Mn-for-Al substitution at the Σ5 (210)[001] symmetric tilt grain boundary in NiAl of CsCl type, solute coverage of one atom per 0.73 nm²
functional: RPBE
remark: not checked against measurements
energy change on moving the solute from a substitutional site in bulk NiAl to the most stable segregation site: -0.30 eV

substitutional Mn (for Ni) at the NiAl(110)‖BLG coincidence interface, solute on the most open Ni site, 1.04 nm² per solute atom, 9:20 surface-cell match, 30° rotation, graphene strain 0.8% and -1.2%
functional: r²SCAN+rVV10
remark: not checked against measurements; an idealized interface, with no sites tried inside the graphene
E_seg relative to a substitutional site in bulk NiAl (negative if bound): -0.65 eV

Cu_Ni at the NiAl(110)//Ru(0001) CSL interface, occupying the Ni lattice site 1.3 Å from the boundary plane, 0.93 nm² of interface per impurity atom, 8:15 surface cell coincidence, in-plane misorientation 30°, Ru slab strained by -0.2% and -2.2%
functional: r2SCAN meta-GGA
remark: not checked against measurements; an idealized interface, with no sites tried inside the Ru
E_seg relative to a substitutional site in bulk NiAl (negative if bound): -0.31 eV